Relaxed structures from a DFT study of a Si dangling bond (backed by two Si and one Ge, a model of the Pb1 centre) near the interface of SiO2 on Si0.5Ge0.5(001) strained to Si

They can include metastable forms and reference structures, such as a clean host or a free molecule. Learned potentials proposed many of the starting structures, and made any amorphous part.

A reaction's end (Ge44H6O69Si89, charge -1, net moment 1 μB), relaxed in HSE06:
208
Lattice="10.8886 0 0 0 10.8886 0 0.5626 0.159 30.5215" pbc="T T T"
O 2.873 8.153 0.145
O 8.378 2.668 0.27
Si 4.407 4.155 0.649
Si 1.704 7.082 0.612
Si 1.331 1.227 0.726
Si 3.939 9.312 0.652
Si 7.287 1.543 0.785
Si 7.515 7.351 0.794
Si 9.147 9.106 0.766
Si 9.444 3.778 0.87
Si 2.811 5.398 1.887
Si 8.315 5.49 2.021
Ge 0.143 8.229 1.98
Ge 5.627 8.227 1.964
Si 2.807 10.859 2.025
Ge 5.719 2.797 2.066
Si 8.281 10.816 2.131
Ge 0.112 2.622 2.188
Ge 4.208 6.766 3.328
Ge 4.212 1.383 3.373
Si 1.544 4.077 3.402
Ge 9.715 6.79 3.446
Si 7.024 4.158 3.49
Si 1.493 9.542 3.453
Si 6.886 9.551 3.498
Ge 9.618 1.261 3.577
Si 2.889 2.766 4.796
Ge 5.56 5.428 4.847
Si 2.878 8.172 4.756
Si 8.308 8.195 4.797
Si 8.321 2.768 4.863
Ge 0.177 5.384 4.859
Ge 0.145 10.8 4.943
Ge 5.532 10.891 4.88
Ge 1.555 1.38 6.234
Si 4.191 4.079 6.245
Ge 1.577 6.806 6.224
Ge 6.986 6.823 6.233
Si 4.152 9.504 6.228
Ge 6.97 1.39 6.255
Si 9.663 4.06 6.267
Si 9.605 9.478 6.282
Si 2.87 5.409 7.646
Si 8.302 5.396 7.618
Ge 0.149 8.165 7.638
Ge 5.577 8.213 7.635
Si 2.84 10.841 7.628
Si 8.286 10.855 7.643
Ge 0.159 2.741 7.668
Ge 5.585 2.773 7.656
Ge 4.179 1.353 9.013
Ge 9.644 6.762 9.029
Si 1.514 9.52 9.043
Ge 9.627 1.345 9.064
Si 1.552 4.075 9.056
Si 6.992 4.089 9.055
Ge 4.199 6.805 9.06
Si 6.953 9.544 9.054
Si 2.888 2.743 10.44
Ge 11.035 5.377 10.447
Si 2.852 8.209 10.444
Si 8.3 8.169 10.386
Ge 5.553 10.883 10.441
Si 8.303 2.754 10.465
Ge 5.606 5.409 10.461
Ge 11.023 10.831 10.467
Ge 1.565 1.346 11.841
Ge 1.546 6.774 11.841
Si 9.594 9.473 11.81
Si 4.161 9.57 11.845
Ge 6.918 1.396 11.87
Si 4.222 4.064 11.856
Si 9.659 4.063 11.873
Ge 7.01 6.809 11.857
Ge 11.07 2.725 13.241
Si 2.914 5.401 13.239
Ge 10.959 8.116 13.2
Ge 5.582 8.244 13.18
Si 8.222 10.791 13.163
Si 8.338 5.407 13.271
Si 2.863 10.878 13.312
Ge 5.557 2.791 13.363
Ge 9.609 1.242 14.484
Si 1.46 9.441 14.55
Si 1.594 4.068 14.631
Ge 4.265 6.847 14.609
Si 7.018 4.145 14.727
Ge 9.634 6.775 14.744
Si 6.909 9.533 14.656
Ge 4.164 1.39 14.813
Si 10.929 10.711 15.848
Si 8.372 2.652 15.936
Si 2.804 8.163 15.957
Ge 11.131 5.381 16.06
Ge 5.817 5.709 16.104
Si 8.25 8.226 16.063
Si 3.013 2.992 16.2
Ge 5.616 10.881 16.163
O 1.065 0.855 16.601
Si 10.075 3.606 17.207
Si 4.228 4.596 17.334
Si 9.424 9.742 17.338
Si 7.32 1.162 17.396
Si 1.83 6.568 17.372
Si 3.982 9.592 17.351
Si 0.795 2.004 17.704
O 2.287 2.65 17.689
Ge 6.94 7.174 17.769
O 3.068 5.628 17.896
O 8.413 10.925 17.894
H 3.072 10.54 18.048
O 5.02 3.967 18.614
H 9.64 4.006 18.558
O 6.819 2.012 18.701
O 1.104 7.192 18.692
O 9.99 8.943 18.661
Si 5.34 8.549 18.888
O 11.215 1.253 19.059
Si 6.325 3.4 19.364
O 7.547 4.473 19.425
Si 10.638 7.664 19.418
O 9.598 6.41 19.473
Si 8.016 6.023 19.649
O 5.935 9.843 19.734
O 4.767 7.531 20.054
Si 10.929 1.257 20.637
O 5.847 3.1 20.864
O 11.057 8.152 20.903
O 9.343 1.196 21.011
O 0.673 2.615 21.208
O 7.758 6.318 21.243
Si 5.648 10.408 21.224
O 0.706 10.79 21.24
O 4.654 0.787 21.29
O 3.264 2.968 21.523
Si 4.724 2.343 21.73
Si 4.585 7.676 21.657
O 7.049 10.898 21.837
O 1.609 4.973 21.927
Si 10.94 9.444 21.86
O 3.064 7.271 22.018
Si 8.602 0.254 22.111
Si 1.797 3.354 22.086
O 4.946 9.207 22.064
O 9.36 9.714 22.112
O 5.552 6.695 22.49
Si 7.043 6.116 22.684
Si 2.346 6.083 22.841
O 6.995 4.559 23.147
O 5.228 2.529 23.258
O 0.784 9.165 23.262
O 8.746 0.938 23.558
O 1.548 2.833 23.591
O 3.484 5.258 23.638
O 1.349 6.708 23.938
O 7.754 6.956 23.874
Si 6.215 3.498 24.099
H 1.986 3.254 24.335
Si 0.68 8.084 24.451
O 10.042 7.772 24.787
O 7.223 2.559 24.936
Si 8.108 1.209 25.007
O 5.343 4.342 25.168
Si 3.936 5.117 25.171
Si 8.608 7.228 25.22
O 7.206 10.814 25.45
O 2.756 4.22 25.833
O 4.078 6.57 25.841
O 1.399 8.658 25.757
O 9.345 1.46 26.013
O 8.76 5.832 26.037
O 7.961 8.374 26.173
O 5.451 8.836 26.227
Si 6.893 9.564 26.442
H 2.854 10.621 26.395
O 0.79 2.682 26.68
Si 4.563 7.665 26.931
Si 2.161 9.449 26.941
Si 10.18 2.238 27.149
Si 2.06 3.567 27.138
O 9.39 3.62 27.487
Si 9.005 5.199 27.509
O 3.259 8.399 27.549
O 3.164 2.633 27.847
O 5.335 4.164 27.932
O 6.921 10.181 27.942
O 5.431 6.843 28.03
O 1.091 9.947 28.046
O 1.643 4.766 28.118
O 10.223 6.035 28.202
O 5.407 1.464 28.279
O 7.634 5.373 28.337
O 10.36 1.175 28.36
Si 4.608 2.841 28.541
Si 6.052 5.461 28.614
Si 6.176 0.24 29.027
Si 0.605 5.533 29.087
Si 11.034 10.764 29.078
O 9.932 9.753 29.705
O 1.433 6.717 29.803
O 5.114 10.224 29.846
H 7.777 7.27 29.887
O 7.264 0.925 29.991
O 4.444 3.161 30.115
O 10.908 4.482 30.144
O 5.779 5.393 30.211
H 2.504 2.283 30.271
O 0.986 0.349 30.361

A reaction's end (Ge44H6O69Si89, charge -1, net moment 1 μB), relaxed in HSE06:
208
Lattice="10.8886 0 0 0 10.8886 0 0.5626 0.159 30.5215" pbc="T T T"
O 2.869 8.147 0.148
O 8.373 2.663 0.268
Si 4.403 4.149 0.639
Si 1.698 7.074 0.6
Si 3.938 9.307 0.642
Si 1.325 1.22 0.716
Si 7.281 1.535 0.773
Si 7.511 7.344 0.781
Si 9.147 9.101 0.758
Si 9.442 3.776 0.854
Si 2.808 5.393 1.881
Si 8.311 5.487 2.013
Ge 0.141 8.22 1.974
Ge 5.625 8.22 1.956
Si 2.806 10.857 2.017
Ge 5.715 2.789 2.056
Si 8.278 10.814 2.124
Ge 0.11 2.622 2.177
Ge 4.206 6.76 3.321
Ge 4.211 1.379 3.368
Si 1.538 4.076 3.4
Ge 9.712 6.785 3.44
Si 1.489 9.54 3.446
Si 7.015 4.152 3.481
Si 6.88 9.548 3.494
Ge 9.619 1.259 3.566
Si 2.886 2.76 4.797
Ge 5.553 5.426 4.843
Si 2.875 8.168 4.756
Si 8.304 8.187 4.801
Si 8.317 2.759 4.86
Ge 0.173 5.388 4.857
Ge 0.143 10.802 4.938
Ge 5.53 10.893 4.878
Ge 1.547 1.379 6.234
Si 4.189 4.078 6.247
Ge 1.567 6.809 6.224
Ge 6.972 6.819 6.231
Si 4.152 9.506 6.226
Ge 6.96 1.391 6.257
Si 9.659 4.061 6.26
Si 9.606 9.478 6.28
Si 2.866 5.417 7.65
Si 8.293 5.395 7.622
Ge 0.142 8.162 7.649
Ge 5.576 8.212 7.64
Si 2.838 10.847 7.634
Si 8.288 10.86 7.649
Ge 0.155 2.743 7.671
Ge 5.579 2.768 7.667
Ge 4.173 1.352 9.026
Ge 9.637 6.755 9.032
Ge 9.629 1.349 9.068
Si 1.546 4.079 9.061
Si 6.982 4.089 9.07
Ge 4.203 6.805 9.063
Si 1.507 9.524 9.051
Si 6.945 9.552 9.059
Si 8.291 8.163 10.392
Si 8.289 2.734 10.481
Si 2.888 2.751 10.454
Ge 5.58 5.399 10.477
Ge 11.023 5.378 10.458
Si 2.853 8.207 10.453
Ge 11.024 10.847 10.476
Ge 5.562 10.904 10.459
Ge 1.532 6.781 11.843
Si 9.591 9.481 11.804
Ge 1.563 1.359 11.861
Ge 6.869 1.442 11.919
Si 4.244 4.026 11.895
Si 9.648 4.054 11.879
Ge 6.989 6.805 11.857
Si 4.163 9.583 11.851
Si 8.192 10.79 13.142
Si 2.892 5.381 13.224
Ge 5.568 8.241 13.188
Ge 10.984 8.16 13.205
Ge 11.055 2.719 13.271
Si 8.362 5.444 13.257
Si 2.897 10.919 13.335
Ge 5.719 2.979 13.48
Ge 9.598 1.202 14.48
Ge 4.201 6.859 14.583
Si 1.48 9.479 14.562
Si 1.598 4.05 14.659
Ge 9.672 6.799 14.724
Si 6.91 9.526 14.659
Ge 4.239 1.456 14.772
Si 7.341 4.435 15.089
Si 10.922 10.711 15.867
Si 8.412 2.576 15.992
Si 2.783 8.163 15.966
H 8.293 5.221 16.066
Ge 11.125 5.382 16.066
Ge 5.712 5.791 16.125
Si 8.248 8.201 16.056
Ge 5.611 10.886 16.144
Si 3.033 2.965 16.216
O 1.026 0.884 16.612
Si 10.074 3.612 17.216
Si 3.987 9.596 17.34
Si 9.414 9.711 17.344
Si 7.319 1.109 17.419
Si 4.207 4.595 17.355
Si 1.825 6.552 17.387
Si 0.795 2.029 17.736
O 2.31 2.623 17.706
Ge 6.92 7.181 17.774
O 3.029 5.592 17.943
O 8.391 10.861 17.938
H 3.069 10.546 18.026
O 5.055 3.975 18.607
O 6.796 1.963 18.713
O 1.115 7.191 18.708
O 9.988 8.912 18.662
Si 5.355 8.577 18.89
O 11.227 1.232 19.073
Si 6.352 3.379 19.346
O 7.616 4.411 19.373
Si 10.636 7.637 19.418
O 9.614 6.369 19.451
Si 8.031 5.979 19.605
O 5.932 9.872 19.746
O 4.765 7.559 20.052
Si 10.935 1.244 20.645
O 5.872 3.114 20.858
O 11.032 8.126 20.914
O 9.347 1.192 21.02
O 0.685 2.599 21.218
O 7.754 6.27 21.203
Si 5.644 10.425 21.235
O 0.699 10.77 21.25
O 4.653 0.806 21.299
O 3.281 2.997 21.505
Si 4.738 2.365 21.717
Si 4.592 7.69 21.652
O 1.608 4.971 21.935
Si 10.924 9.426 21.86
O 7.042 10.913 21.86
O 3.074 7.272 22.021
Si 8.601 0.251 22.115
Si 1.81 3.352 22.079
O 4.944 9.22 22.074
O 9.345 9.704 22.116
O 5.57 6.709 22.478
Si 7.056 6.11 22.653
Si 2.356 6.082 22.838
O 7.002 4.563 23.148
O 5.227 2.547 23.253
O 0.769 9.15 23.264
O 8.761 0.931 23.566
O 1.583 2.823 23.586
O 3.499 5.258 23.634
O 7.787 6.952 23.837
O 1.366 6.703 23.947
Si 6.221 3.504 24.095
H 2.028 3.249 24.322
Si 0.689 8.075 24.454
O 10.059 7.751 24.818
O 7.225 2.558 24.932
Si 8.107 1.206 25.003
O 5.354 4.345 25.174
Si 3.943 5.115 25.166
Si 8.609 7.218 25.201
O 7.197 10.814 25.446
O 2.764 4.213 25.828
O 4.073 6.564 25.847
O 1.413 8.664 25.753
O 9.335 1.451 26.024
O 8.738 5.822 26.028
O 7.95 8.365 26.148
O 5.443 8.834 26.225
Si 6.888 9.557 26.426
H 2.864 10.624 26.413
O 0.788 2.676 26.674
Si 4.559 7.661 26.93
Si 2.167 9.448 26.943
Si 10.178 2.234 27.146
Si 2.06 3.561 27.126
O 9.391 3.617 27.487
Si 8.999 5.195 27.497
O 3.259 8.395 27.558
O 3.159 2.627 27.845
O 5.333 4.158 27.931
O 6.92 10.169 27.932
O 5.431 6.84 28.031
O 1.091 9.94 28.049
O 1.641 4.762 28.107
O 10.218 6.033 28.189
O 5.406 1.459 28.275
O 7.634 5.366 28.339
O 10.365 1.176 28.365
Si 4.604 2.835 28.533
Si 6.051 5.457 28.608
Si 6.176 0.231 29.013
Si 0.6 5.529 29.069
Si 11.031 10.758 29.073
O 9.925 9.747 29.699
O 1.428 6.71 29.794
O 5.114 10.217 29.837
H 7.777 7.267 29.872
O 7.264 0.912 29.982
O 4.438 3.154 30.109
O 10.904 4.479 30.131
O 5.778 5.388 30.207
H 2.493 2.27 30.252
O 0.976 0.332 30.369
